{"formula": "AuCaAs(11-20) surface", "sg": "P-6m2, no. 187", "case": "10.8 Å film", "xc": "HSE12s", "remark": "doubtful: it includes the strain energy of another functional's geometry", "surface energy γ [J/m2]": 0.82}
{"formula": "Sn4Ti7(10-11) surface", "sg": "R-3m, no. 166", "case": "4.8 Å film", "xc": "GGA-PBEsol", "surface energy γ [J/m2]": 1.67}